## ZnO, pair made of silver at the zinc position and sulfur at the oxygen position, charge 0, spin 1/2, about C3v symmetry, nucleus: Zn with 3 O at 1.95 to 1.96 Å and 1 S at 2.27 Å, 3.78 Å from the atom with the most spin, mean of 3 alike
hybrid DFT (HSE06) results
remark: the isotropic part lacks core polarization
isotropic ⁶⁷Zn hyperfine coupling a: -4.08 MHz
axial ⁶⁷Zn hyperfine coupling b (A∥ = a + 2b): -0.66 MHz

## rutile SnO2, pair made of antimony at the tin position and zinc at the tin position, charge +1, spin 1, about C1 symmetry, nucleus: Zn with 5 O at 1.95 to 2.22 Å, part of the defect, 2.29 Å from the atom with the most spin
hybrid DFT (HSE06) results
remark: the isotropic part lacks core polarization
isotropic ⁶⁷Zn hyperfine coupling a: -6.05 MHz
axial ⁶⁷Zn hyperfine coupling b (A∥ = a + 2b): 0.33 MHz

## InGaZnO4 in P2/m, Zn on Ga's site next to a vacancy of O, Ga and Zn ordered in rows, charge 0, spin 1/2, on the O site with 2 Ga and 2 Zn at a mean 1.99 Å, about Cs symmetry, nucleus: Zn with 4 O at 1.97 to 2.12 Å, part of the defect, 3.35 Å from the atom with the most spin
r2SCAN on HSE06 geometries results
remark: this charge is never the stable one; the isotropic part lacks core polarization
isotropic ⁶⁷Zn hyperfine coupling a: 57.6 MHz
axial ⁶⁷Zn hyperfine coupling b (A∥ = a + 2b): 3.63 MHz

## GaAs, pair made of zinc at the gallium position and an arsenic vacancy, charge -1, spin 1/2, about Cs symmetry, nucleus: Zn with 3 As at 2.39 to 2.40 Å, part of the defect, 4.12 Å from the atom with the most spin
DD-PBE0 on HSE06 geometries results
remark: this charge is never the stable one; the isotropic part lacks core polarization
isotropic ⁶⁷Zn hyperfine coupling a: -0.35 MHz
axial ⁶⁷Zn hyperfine coupling b (A∥ = a + 2b): 0.06 MHz

## wurtzite GaN in P63mc, Cd on Ga's site next to Zn on Ga's site, charge -1, spin 1/2, about C1 symmetry, nucleus: Zn with 4 N at 2.00 to 2.02 Å, part of the defect, 2.01 Å from the atom with the most spin
hybrid DFT (HSE06) results
remark: the isotropic part lacks core polarization
isotropic ⁶⁷Zn hyperfine coupling a: -31.4 MHz
axial ⁶⁷Zn hyperfine coupling b (A∥ = a + 2b): -4.27 MHz

## Si, pair made of a substitutional tellurium atom and a substitutional zinc atom, charge +1, spin 1/2, about Cs symmetry, nucleus: Zn with 3 Si at 2.32 to 2.39 Å and 1 Te at 2.69 Å, part of the defect, 2.39 Å from the atom with the most spin
PBEsol on HSE06 geometries results
remark: probably depends on the cell's size; the isotropic part lacks core polarization
isotropic ⁶⁷Zn hyperfine coupling a: -4.99 MHz
axial ⁶⁷Zn hyperfine coupling b (A∥ = a + 2b): 6.25 MHz

## GaP, pair made of zinc at the gallium position and the hydrogen interstitial, charge -1, spin 1/2, about Cs symmetry, nucleus: Zn with 4 P at 2.33 to 2.42 Å and 1 H at 2.44 Å, part of the defect, 3.89 Å from the atom with the most spin
hybrid DFT (HSE06) results
remark: this charge is never the stable one; the isotropic part lacks core polarization
isotropic ⁶⁷Zn hyperfine coupling a: 36.4 MHz
axial ⁶⁷Zn hyperfine coupling b (A∥ = a + 2b): 2.12 MHz

## bixbyite In2O3 in Ia-3, #206, pair made of fluorine at the oxygen position and zinc at the indium position, charge +1, spin 1/2, on the In site with 6 O at a mean 2.19 Å, about C1 symmetry, nucleus: Zn with 5 O at 2.04 to 2.12 Å, part of the defect, 2.06 Å from the atom with the most spin
DD-PBE0 on HSE06 geometries results
remark: the isotropic part lacks core polarization
isotropic ⁶⁷Zn hyperfine coupling a: -60.0 MHz
axial ⁶⁷Zn hyperfine coupling b (A∥ = a + 2b): -4.52 MHz